Simulation summary

Calculations on rhombohedral In₈Se₃ (R3̄m) with TM (remark: doubtful: it includes the strain energy of another functional's geometry) yield an enthalpy of formation of -0.19 eV per atom.
With DFT-HSE06, we obtain for monoclinic NiNb₃O₈ (Cm) (remark: doubtful: it includes the strain energy of another functional's geometry) an enthalpy of formation of -2.49 eV per atom.